{"compound": "S diffusion along the Σ11 [1-10] symmetric tilt boundary with a (113) boundary plane in fcc Au", "method": "RPBE", "remark": "the same calculation in r2SCAN missed its lab check", "substitutional S energy relative to the most stable S site there [eV]": 0.05, "energy of the S–vacancy pair on the Au lattice sites above the S ground-state configuration there [eV]": 0.00, "excess energy of interstitial or interstitialcy S over the most favorable S state there [eV]": 0.55}
{"compound": "bulk diffusion of S in Cu", "method": "r2SCAN+rVV10", "remark": "the same calculation in r2SCAN missed its lab check", "substitutional S energy relative to the most stable S site there [eV]": 0.00, "energy of the S–vacancy pair on the Cu lattice sites above the S ground-state configuration there [eV]": 0.83}
{"compound": "S diffusion along the coincidence interface of Rh(111) with O-terminated α-quartz SiO2(0001)", "system": "matched at 13:4 surface cells, rotated by 13.9°, SiO2 strained by -1.5% and -1.5%", "method": "r²SCAN", "remark": "this method missed its lab check; an idealized interface", "substitutional S energy relative to the most stable S site there [eV]": 0.01, "energy of the S–vacancy pair on the Rh lattice sites above the S ground-state configuration there [eV]": 0.00, "excess energy of interstitial or interstitialcy S over the most favorable S state there [eV]": 0.69}